Compound  Space group  Functional  Result
tetragonal barium palladium copper antimonide (Ba2PdCu3Sb4)  P-4m2  r2SCAN meta-GGA  Bader volume averaged over Ba sites 25.9 Å3; Bader volume averaged over Pd sites 21.8 Å3; Bader volume averaged over Cu sites 16.7 Å3; Bader volume averaged over Sb sites 28.7 Å3
monoclinic ordered SrAu3In0.5Ga0.5  C2/m  r2SCAN meta-GGA  Bader volume averaged over Sr sites 20.2 Å3; Bader volume averaged over Au sites 27.3 Å3; Bader volume averaged over In sites 21.5 Å3; Bader volume averaged over Ga sites 15.6 Å3
orthorhombic cesium copper selenide (CsCu5Se3)  Pmma  r2SCAN meta-GGA  Bader volume averaged over Cs sites 37.1 Å3; Bader volume averaged over Cu sites 12.8 Å3; Bader volume averaged over Se sites 28.0 Å3
rhombohedral yttrium gold aluminum silicide (Y2AuAl6Si4)  R-3m  r2SCAN meta-GGA  Bader volume averaged over Y sites 16.3 Å3; Bader volume averaged over Au sites 38.6 Å3; Bader volume averaged over Al sites 7.9 Å3; Bader volume averaged over Si sites 34.0 Å3